First-principles data

crystal  space group  system  theory  remark  Mn impurity formation energy in the Nb-rich limit, referenced to bulk Mn [eV]  Mn impurity formation energy in the N-rich limit, referenced to bulk Mn [eV]
diniobium nitride  No. 162  Mn_Nb, Δμ_i ≤ 0 and vacancy E_f ≥ 0 as the only bounds on the rich limits, no limits from other compounds  optB86b-vdW on r2SCAN geometries  not checked against measurements  1.68  0.10